Relaxed structures from a DFT study of gaseous Ta(CH2SiMe3)Cl4; name: tetrachloro(trimethylsilylmethyl)tantalum

They can include metastable forms and fragments. An ion may have rearranged or come apart. Learned potentials proposed many of the starting structures.

The neutral form of Ta(CH2SiMe3)Cl4 (4 C, 4 Cl, 11 H, 1 Si and 1 Ta atoms, singlet), relaxed in ωB97X-D3(BJ):
21
pbc="F F F"
Ta 2.128 0.805 -1.303
C -2.455 -0.524 0.021
Si -0.635 -0.226 0.337
C -0.43 1.092 1.642
C 0.185 -1.821 0.857
C 0.088 0.37 -1.317
H -2.605 -1.287 -0.759
H -2.96 0.399 -0.304
H -2.953 -0.877 0.939
H -0.861 2.05 1.311
H -0.952 0.786 2.563
H 0.625 1.268 1.895
H 1.249 -1.682 1.098
H 0.115 -2.581 0.063
H -0.316 -2.22 1.754
H -0.102 -0.426 -2.054
H -0.47 1.276 -1.602
Cl 2.936 1.521 -3.312
Cl 1.613 2.975 -0.665
Cl 3.245 0.509 0.681
Cl 2.556 -1.408 -1.845

The cation of Ta(CH2SiMe3)Cl4 (4 C, 4 Cl, 11 H, 1 Si and 1 Ta atoms, charge +1, doublet), relaxed in ωB97X-D3(BJ):
21
pbc="F F F"
Ta 1.529 -0.798 -2.24
C -1.847 -0.633 -0.295
Si -0.449 0.156 0.638
C -0.941 1.875 1.23
C 0.146 -0.884 2.056
C 1.048 0.782 -0.384
H -2.638 -0.85 0.442
H -1.586 -1.591 -0.769
H -2.279 0.036 -1.052
H -0.139 2.383 1.783
H -1.284 2.519 0.408
H -1.787 1.712 1.922
H -0.598 -0.807 2.865
H 1.105 -0.522 2.459
H 0.247 -1.95 1.812
H 0.919 1.668 -1.024
H 1.942 0.909 0.244
Cl -0.279 0.104 -3.194
Cl 1.355 -2.441 -0.737
Cl 3.408 0.414 -2.197
Cl 2.128 -2.082 -3.969

The anion of Ta(CH2SiMe3)Cl4 (4 C, 4 Cl, 11 H, 1 Si and 1 Ta atoms, charge -1, doublet), relaxed in ωB97X-D3(BJ):
21
pbc="F F F"
Ta 2.174 0.796 -1.257
C -2.467 -0.531 0.048
Si -0.62 -0.206 0.283
C -0.446 1.088 1.629
C 0.166 -1.815 0.841
C 0.088 0.382 -1.337
H -2.634 -1.297 -0.727
H -2.988 0.388 -0.267
H -2.932 -0.883 0.985
H -0.881 2.047 1.304
H -0.962 0.761 2.547
H 0.612 1.275 1.867
H 1.234 -1.679 1.065
H 0.093 -2.577 0.049
H -0.338 -2.198 1.745
H -0.109 -0.412 -2.08
H -0.467 1.295 -1.618
Cl 2.876 1.502 -3.384
Cl 1.687 3.082 -0.641
Cl 3.263 0.482 0.8
Cl 2.652 -1.498 -1.85

The neutral form of Ta(CH2SiMe3)Cl3 (4 C, 3 Cl, 11 H, 1 Si and 1 Ta atoms, doublet), relaxed in ωB97X-D3(BJ):
20
pbc="F F F"
Ta -1.102 1.142 2.215
C 0.483 1.474 -0.937
Si 0.22 -0.325 -0.482
C 1.83 -1.094 0.071
C -0.431 -1.23 -1.986
C -1.055 -0.486 0.902
H 0.934 2.062 -0.122
H 1.17 1.533 -1.797
H -0.46 1.963 -1.227
H 2.228 -0.603 0.971
H 1.697 -2.165 0.295
H 2.588 -1.008 -0.724
H -1.375 -0.784 -2.34
H 0.294 -1.186 -2.815
H -0.622 -2.291 -1.759
H -0.882 -1.435 1.446
H -2.056 -0.541 0.433
Cl -1.806 3.155 1.367
Cl -2.751 0.466 3.65
Cl 1.094 1.354 2.839

The cation of Ta(CH2SiMe3)Cl3 (4 C, 3 Cl, 11 H, 1 Si and 1 Ta atoms, charge +1, singlet), relaxed in ωB97X-D3(BJ):
20
pbc="F F F"
Ta -1.374 1.992 1.056
C 1.498 0.034 1.063
Si 0.321 -0.499 -0.288
C 1.222 -0.69 -1.899
C -0.644 -2.012 0.185
C -0.981 0.92 -0.6
H 2.084 0.922 0.782
H 2.216 -0.791 1.211
H 1.035 0.21 2.047
H 1.76 0.23 -2.177
H 0.534 -0.951 -2.718
H 1.965 -1.5 -1.814
H 0.054 -2.848 0.356
H -1.329 -2.315 -0.622
H -1.23 -1.882 1.107
H -0.553 1.624 -1.343
H -1.899 0.465 -1.016
Cl -3.178 3.188 0.578
Cl -1.854 0.557 2.686
Cl 0.354 3.345 1.405

The anion of Ta(CH2SiMe3)Cl3 (4 C, 3 Cl, 11 H, 1 Si and 1 Ta atoms, charge -1, triplet), relaxed in ωB97X-D3(BJ):
20
pbc="F F F"
Ta -0.972 1.171 2.285
C 0.536 1.437 -0.968
Si 0.112 -0.334 -0.494
C 1.669 -1.158 0.169
C -0.356 -1.229 -2.095
C -1.222 -0.401 0.779
H 0.947 1.996 -0.112
H 1.289 1.452 -1.774
H -0.358 1.98 -1.314
H 2.009 -0.647 1.084
H 1.477 -2.215 0.418
H 2.487 -1.124 -0.57
H -1.246 -0.765 -2.553
H 0.463 -1.197 -2.834
H -0.596 -2.287 -1.895
H -1.234 -1.409 1.24
H -2.218 -0.239 0.318
Cl -1.952 3.075 1.224
Cl -2.133 0.296 4.175
Cl 1.297 1.598 2.916
